DFT results

| crystal | symmetry | method | bulk modulus [GPa] | experimental value |
|---|---|---|---|---|
| TiNi6Pt4ZnAl8 | P4/mmm | DFT-r2SCAN | 190 | - |
| strontium orthovanadate | R-3 | DFT-r2SCAN | 89 | - |
| Na2AcNiAl21O35 | P-1 | DFT-r2SCAN | 173 | - |
| Ba$_{2}$O(O$_{2}$) | P4/nmm | DFT-r2SCAN | 69 | - |
| EuCo2B2 | I4/mmm | DFT-r2SCAN | 116 | - |
| Ba$_{2}$MgB$_{6}$O$_{12}$ | R-3 | DFT-r2SCAN | 68 | - |
| CsSc$_{4}$Se$_{4}$S$_{2}$ | P2/m | DFT-r2SCAN | 38 | - |
| NaLiHgSiS$_{4}$ | I-4 | r2SCAN+rVV10 | 40 | - |
| GaAl$_{2}$As$_{3}$ | Pbca | r2SCAN+rVV10 | 68 | - |
| MgTi$_{4}$C$_{2}$N$_{3}$ | R-3m | DFT-r2SCAN | 249 | - |
| RuPt2 | P-3m1 | DFT-PBEsol | 305 | - |
| zirconium silicon selenide | P4/nmm | DFT-r2SCAN | 81 | bulk modulus 80 GPa (tetragonal P4/nmm, 298 K, Birch-Murnaghan fit, B0' = 16, high-pressure synchrotron XRD) |
| La2HfN3 | P-3m1 | DFT-r2SCAN | 169 | - |
| SiOS$_{3}$ | I-4 | r2SCAN+rVV10 | 15 | - |
| Li$_{4}$HgCdSn$_{2}$S$_{8}$ | P1 | r2SCAN+rVV10 | 27 | - |
| CoNi3Pt2 | P2/c | DFT-r2SCAN | 213 | - |